Computed values

formula & space group & system & experiment & method & remark & result \\
\hline
GaAl2N3 & I4/mmm & +3% uniaxial strain along [100], other dimensions held & - & revTPSS & doubtful & harmonic mean of the directional hole effective masses 0.523 m_0 \\
fluorite CdF2 & Fm-3m & at 5 GPa & CdF2 (fluorite, Fm-3m) at ambient pressure: shear modulus 32.62 GPa (295 K, Hill average of single-crystal constants, ultrasonic pulse), C11 184 GPa (single crystal, 295 K), C12 66.2 GPa (single crystal, 295 K) & DFT-PBEsol & - & harmonic mean of the directional hole effective masses 2.778 m_0; G_H 35.57 GPa; Young's modulus E in the Hill approximation 98.02 GPa; elastic constant C11 208.3 GPa; elastic constant C12 96.57 GPa \\
rocksalt CaS & Fm-3m & - & - & DFT-PBEsol & - & harmonic mean of the directional hole effective masses 0.473 m_0; G_H 42.14 GPa; Young's modulus E in the Hill approximation 103.0 GPa; elastic constant C11 139.2 GPa; elastic constant C12 23.12 GPa \\
frankdicksonite (BaF₂) & - & under uniaxial strain of -1.5% in the [110] direction & - & MS2 & doubtful & harmonic mean of the directional hole effective masses 3.684 m_0 \\
C₂HfSi & P3m1 & - & - & AM05 & - & harmonic mean of the directional hole effective masses 0.911 m_0 \\
CaZnC2O6 & R-3 & - & - & DFT (r2SCAN) & - & harmonic mean of the directional hole effective masses 2.262 m_0 \\
zincblende AlP & F-43m & - & - & LDA+SOC & - & harmonic mean of the directional hole effective masses 0.345 m_0 \\
c-AsB & - & -1.2% isotropic strain within the (001) plane & - & DFT (LDA) & - & harmonic mean of the directional hole effective masses 0.232 m_0 \\